C15 TaV2 [Fd-3m], neutral H interstitial, 24-atom cell, V-rich | MACE-MPA-0 (machine-learned potential) | formation energy: -0.48 eV
Cd₂Rh [P4/mmm, #123], neutral antisite Rh on the Cd sublattice (Rh(Cd)), under -0.8% of biaxial strain in the (001) plane, 24-atom cell, Cd-rich | DFT-PBEsol | formation energy: 2.10 eV
GeSb₂S₄ [R3m, #160], neutral antisite Sb on the S sublattice (Sb(S)) (site 1 of 4), 28-atom cell, from the pure elements | DFT (LDA) (remark: doubtful: it includes the strain energy of another functional's geometry) | formation energy: 1.18 eV
SnHfS₂Se₂, neutral antisite Sn on the S sublattice (Sn(S)) in a sheet, 36-atom cell, from the pure elements | DFT-r2SCAN (remark: doubtful: it includes the strain energy of another functional's geometry) | formation energy: 2.00 eV
rutile GeO₂ [P4₂/mnm, #136], neutral Ge vacancy (V(Ge)), 24-atom cell, Ge-rich | DFT-r2SCAN | formation energy: 12.30 eV
SnSi5C6 [Cm], neutral Si vacancy (site 1 of 5), 36-atom cell, from the pure elements | PET-OMAD-S (machine-learned potential) | formation energy: 7.01 eV
ordered Zr₀.₅Ti₀.₅SnS₄ [C2/m, #12], neutral Sn vacancy (V(Sn)), 24-atom cell, from the pure elements | DFT-r2SCAN | formation energy: 2.69 eV
HfGeO4 [Cmmm], neutral Ge vacancy, 48-atom cell, from the pure elements | DFT-PBE | formation energy: 10.22 eV
ordered In₀.₅Al₀.₅As₀.₅Sb₀.₅ [P3m1, #156], neutral In vacancy (V(In)), 36-atom cell, from the pure elements | MACE-MPA-0 (machine-learned potential) | formation energy: 1.68 eV
GaTe, neutral Te-on-Ga antisite in a sheet, 36-atom cell, Te-rich | DFT-PBEsol | formation energy: 1.51 eV
WC-type TaN, neutral H interstitial (Hᵢ), 36-atom cell, Ta-rich | MS2 (remark: doubtful: it includes the strain energy of another functional's geometry) | formation energy: 1.04 eV
In2Al3As5 [Cm], neutral In vacancy (site 2 of 2), 30-atom cell, from the pure elements | PET-OMat-S+D3(BJ) (machine-learned potential) | formation energy: 2.84 eV
WTi₃C₂ [Ima2, #46], neutral C vacancy (V(C)) (next to 4 Ti and 2 W), 24-atom cell, from the pure elements | DFT-r2SCAN | formation energy: 2.49 eV
CuAl7 [C2/m], neutral Al vacancy (site 3 of 4), 24-atom cell, Al-rich | DFT-PBEsol | formation energy: 0.85 eV
PtIrSi₂ [Cm, #8], neutral Ir vacancy (V(Ir)) (site 3 of 3), 32-atom cell, from the pure elements | DFT-PBE (remark: doubtful: it includes the strain energy of another functional's geometry) | formation energy: 2.39 eV
ordered TiW₀.₅Mo₀.₅Al₆ [I4/mmm, #139], neutral Al vacancy (V(Al)) (next to 8 Al and 4 Ti), 32-atom cell, from the pure elements | revTPSS (remark: doubtful: it includes the strain energy of another functional's geometry) | formation energy: 2.13 eV